| Formula | Symmetry | System | Method | Remark | Result |
|---|---|---|---|---|---|
| elementary step CH3C(O)CH2O* + * → CH3C(CH2)O* + O* on Cu(111) | - | - | harmonic transition-state theory on optB88-vdW//rev-vdW-DF2 | the same calculation in rev-vdW-DF2 missed its lab check on barriers | log10 kf(200 °C) in s⁻¹ 2.8; log10 kf(300 °C) in s⁻¹ 4.5; log10 kf(400 °C) in s⁻¹ 5.7; common logarithm of the rate constant of the back reaction in s⁻¹ per site, at 300 °C and unit coverages 6.8 |
| H interstitial in amorphous Ga-Zn-O (Ga:Zn = 1:5) | - | structure 4, 150 atoms per cell, EF = EC, μ = ½E(H2) | HISS | a learned potential made the glass; not checked against measurements; includes a lasting rearrangement of the glass | defect formation energy at the lowest-energy site (q = -1, OH beside two trapped electrons) 0.12 eV |
| η2-CuAl | - | - | DFT (PBEsol) | not checked against measurements | (ħω_p,xx)² along a 36.8 eV²; squared Drude plasma frequency in energy units, yy, along b 51.8 eV²; (ħω_p,zz)² 48.2 eV² |
| elementary step CH3C(C)C(CH2)O* + * → CH3C(C)C(CH)O* + H* on Ru(0001) | - | - | rev-vdW-DF2 | this method missed its lab check | activation energy from the adsorbed reactant 0.76 eV |
| bare TiN(100) surface relative to an amorphous Si3N4 surface with NH2 and NH densities of 4.3 and 4.3 nm⁻² | - | initial uptake of (2,4-dimethylpentadienyl)(ethylcyclopentadienyl)ruthenium after the inhibitor ethanol (100 Pa; a full layer wherever it stays), partial pressure of the precursor: 10 Pa | transition-state theory on rev-vdW-DF2//r2SCAN+rVV10 (no better than guessing on published processes) | this method missed its lab check on sticking probabilities; first steps on ideal surfaces, not a film's selectivity; one patch of a glass that a learned potential made; the slab has a lower form; this approach missed its lab check on selectivity; uptake on Si3N4 is rough; uptake on TiN(100) is rough | lg of the uptake rate on TiN(100) relative to that on Si3N4, at 250 °C -50.9; lg of the uptake rate on TiN(100) relative to that on Si3N4, at 350 °C -43.7 |
| gaseous Fe(O2CH)2⁻ | - | rearranged, anion of: bis(formato)iron | ωB97M-V//ωB97X-D3(BJ) | - | spin multiplicity of the ground state 4 |
| reaction MoCl4(g) + SiH4(g) → Mo(SiH3)Cl3(g) + HCl(g) | - | - | ωB97X-D3(BJ) | - | S(TS) − S(separated reactants) at 298 K and 1 bar on the triplet path -130.3 J/(mol K); ZPE(TS) − ZPE(separated reactants) for the triplet channel -2.1 kJ/mol |
| one excess Cu atom in amorphous Si-rich silicon nitride (SiN) hydrogenated to 13 at.% H | - | charge state q = 0, arithmetic mean over cells | PBEsol on r2SCAN geometries | not checked against measurements; the glass is a bond-switching model; the guest binds to a flaw of the glass in some cells | migration barrier over 10 Å from the lowest-energy site 1.32 eV |
| rock-salt GaN doped with 4.17 at.% Nd (cation basis) | - | fully relaxed, single Ga46Nd2N48 SQS | r2SCAN+rVV10 | - | ECN of Ga 5.8; mean bond length at Ga sites 2.114 Å; ECN of Nd 6.0; mean bond length at Nd sites 2.338 Å; ECN of N 5.8; mean bond length at N sites 2.119 Å |
| HN(CH3)2* → N(CH3)2* + H* on the Si-terminated tetragonal WSi2(112) surface | - | - | r2SCAN+rVV10//rev-vdW-DF2 | the same calculation in rev-vdW-DF2 missed its lab check | activation energy from the adsorbed reactant 1.08 eV; saddle-point energy with respect to the gaseous reactant -0.54 eV |
| HfZrO4 | Pc | Mn on Hf's site, net spin 3 μB at charge 0 and 4 μB at charge -1 | DD-r2SCAN | - | configuration-coordinate difference ΔQ between the q = 0 and q = -1 equilibrium geometries 2.88 amu^½ Å; max. atomic displacement, 0/-1 0.35 Å |
| 4H-SiC | P6_3mc | Si-site Ag, 4H, Si(h) site, neutral charge state, 3 unpaired electrons, defect concentration 1×10²⁰ cm⁻³, directionally averaged | HSE06 (partly with r2SCAN force constants) + T-matrix and Boltzmann transport | the same calculation in r2SCAN missed its lab check; leaves out scattering by the defect's spin or reorientation; from a small supercell, whose images affect the defect strongly | LTC at 300 K with a 20 nm boundary MFP 25.5 W/m·K; LTC at 300 K with a 100 nm boundary MFP 54.2 W/m·K; LTC at 300 K with a 1000 nm boundary MFP 87.7 W/m·K |
| gas-phase reaction Mg(acac)2(NH3) → Mg(acac)2 + NH3 | - | acac: acetylacetonato | ωB97M(2)//PBE0-D3(BJ) | not checked against measurements | reaction enthalpy for bond cleavage at 298 K 51.7 kJ/mol |
| the reaction HCl* → Cl* + H* on Si-terminated tetragonal MoSi2(112) | - | - | harmonic transition-state theory on rev-vdW-DF2 | this method missed its lab check on barriers | log10 kf(200 °C) in s⁻¹ 10.2; log10 kf(300 °C) in s⁻¹ 10.5; log10 kf(400 °C) in s⁻¹ 10.7; common logarithm of the rate constant of the back reaction in s⁻¹ per site, at 300 °C and unit coverages -3.6; common logarithm of the reaction probability per molecule striking the surface from the gas at 300 °C -1.4 |
| alpha-Al2O3 | R-3c | Al-site Ge adjacent to an O-site vacancy, charge 0, spin 1/2, about C1 symmetry, nucleus: Al with 5 O at 1.85 to 1.97 Å, 2.91 Å from the atom with the most spin | HSE06 hybrid DFT | the isotropic part lacks core polarization | ²⁷Al Fermi contact coupling A_iso 317 MHz; ²⁷Al anisotropic hyperfine constant b (A∥ = a + 2b) 16.7 MHz |
| InGaZnO4 in the amorphous phase | - | O atom (bonded to 3 In; 3.29 Å from the defect) at interstitial H (charge -1; as H on metal; nearest metals In at 1.9 Å, In at 2.0 Å, Ga at 3.2 Å, Ga at 3.3 Å and Ga at 3.4 Å) | LAK on r2SCAN geometries | such values missed their lab check; a learned potential made the glass; usually not the lowest form at this charge; includes a lasting rearrangement of the glass | ¹⁷O quadrupole coupling C_Q (eQV_zz/h) 4.48 MHz |
| gas-phase dissociative ionization e⁻ + VCl3(NMe2) → VCl3 + NMe2⁺ + 2 e⁻ | - | - | PBE0-D3(BJ)//ωB97X-D3(BJ) | not checked against measurements; a ground state's spin is unsure; the ion is taken intact, though it has a lower isomer | thermodynamic energy threshold E_thr at 0 K 11.35 eV |
| RuAl | Pm-3m | [211] tensile deformation with full transverse and shear relaxation | r2SCAN meta-GGA | run without spin, though a magnetic state lies lower at the highest stress | length of the most stretched Ru–Al bond at 0% tensile strain 2.582 Å; length of the most stretched Ru–Al bond at 1% tensile strain 2.602 Å; length of the most stretched Ru–Al bond at 2.5% tensile strain 2.633 Å; length of the most stretched Ru–Al bond at 5% tensile strain 2.687 Å; length of the most stretched Ru–Al bond at 7.5% tensile strain 2.742 Å; length of the most stretched Ru–Al bond at 10% tensile strain 2.799 Å |
| CH3O adlayer on the Si-terminated NiSi2(111) surface | - | 1.15 nm² surface supercell | rev-vdW-DF2 | not checked against measurements; the surface itself rearranges | mean formation energy per adsorbate at 8.7 per nm², referenced to CH4(g), H2O(g) and H2(g) 0.18 eV; mean formation energy per adsorbate at 9.5 per nm², referenced to CH4(g), H2O(g) and H2(g) 0.29 eV |
| diamond cubic Si | Fd-3m | B on Si's site next to interstitial Si, charge 0, spin 1/2, about Cs symmetry, nucleus: Si with 4 Si at 2.34 to 2.35 Å, 3.48 Å from the atom with the most spin, mean of 2 alike | DD-PBE0 on HSE06 geometries | this charge is never the stable one; the isotropic part lacks core polarization | Fermi-contact hyperfine coupling a for silicon-29 -23.9 MHz; ²⁹Si anisotropic hyperfine parameter b (with A∥ = a + 2b) -3.00 MHz |
| hydroxylated m-HfO2(001) (7.6 bridging OH nm⁻²) after exchange of 3.8 OH nm⁻² for Br | - | surface unit cell of 1.05 nm² | r2SCAN+rVV10 | from a provisional projection | average Hf-O back-bond ICOHP before surface modification (bonds that stay intact, surface Hf that receives 1 added Br) -4.62 eV; final-state average ICOHP of the unbroken back bonds to O of surface Hf atoms having 1 added Br neighbors -5.20 eV |
| α-SiO2(0001) (quartz) bearing 9.7 geminal Si-OH groups per nm² | - | ordered monolayer of the aminosilane C15H35NOSi (O-H* + R-SiMe2(NMe2) → O-SiMe2R* + HNMe2, R = 11-hydroxyundecyl) | BEEF-vdW on rev-vdW-DF2 geometries | this kind of calculation missed its lab check | most favourable monolayer density in terms of energy per molecule (of 1.95, 2.44 and 3.25) 1.95 molecules/nm² |
| gaseous XeF3 | - | name: xenon trifluoride | binary-encounter-Bethe (BEB) theory on Hartree-Fock orbitals with an ωB97M-V threshold | not checked against measurements; its ionization threshold is unsure | total electron-impact ionization cross section at 15 eV 0.184 Å²; total electron-impact ionization cross section at 20 eV 1.05 Å²; total electron-impact ionization cross section at 30 eV 3.17 Å²; total electron-impact ionization cross section at 50 eV 5.49 Å²; total electron-impact ionization cross section at 70 eV 6.42 Å²; total electron-impact ionization cross section at 100 eV 6.78 Å² |
| fluorite-type CoSi2 | Fm-3m | Co-site Li | DFT (PBEsol) | not checked against measurements | relaxation volume ΔV_rel 3.4 Å3; biaxial strain coefficient of the formation energy, (001) plane, tensile strain positive -32 meV/%; dE_f/dε (uniaxial stress ∥ [100], tensile ε > 0) -10 meV/% |